* AsSe$_{3}$Sr (space group P2$_{1}$/c): r²SCAN+rVV10 electron eff. mass (24° off the (100) normal) 0.75 mₑ, electron effective mass along the b axis 4.4 mₑ, conduction-band effective mass at 4° from [10−1] 9.1 mₑ
* CoFeCrO4 (space group P41): r²SCAN+U in-plane (ab) electron effective mass 13 mₑ, electron effective mass m$_{e}$* along the c direction 17 mₑ
* F$_{5}$LiTe (space group Cc): r2SCAN meta-GGA electron effective mass at 10° from the a axis 1.2 mₑ, electron effective mass along the b axis 1.5 mₑ, m$_{e}$* at 10° from the ab-plane normal 1.8 mₑ
* C$_{8}$H$_{7}$N$_{3}$OS (space group P2$_{1}$/c): r²SCAN+rVV10 electron effective mass along the b axis 1.0 mₑ, electron m* at 17° relative to the c axis 2.6 mₑ, electron eff. mass (17° off the (100) normal) 6.6 mₑ